DFT (PBE) run on α-titanium finished: mean density of states in a window of roughly ±0.2 eV centred on E_F = 1.084 states/eV per atom
r2SCAN meta-GGA run on TaNbCN in Pm, No. 6, under uniaxial strain of -1.5% in the [100] direction finished: mean density of states in a window of roughly ±0.2 eV centred on E_F = 0.547 states/eV per atom, strain energy per atom = 1.312 meV atom⁻¹, uniaxial stress σ (positive in tension) = -1.963 GPa